When an O vacancy holding one H in amorphous InGaZnO4 (cooled at 3 K/ps) (charge -1, with H bonded to In at 1.80 Å, In at 2.16 Å, and 2.42 Å from the nearest O) is calculated with DFT-r2SCAN (remark: a learned potential made the glass; this method's wavenumbers just missed their lab check), the highest harmonic wavenumber of H is 1612 cm^-1 and the net charge on H by Bader partitioning is -0.47 e.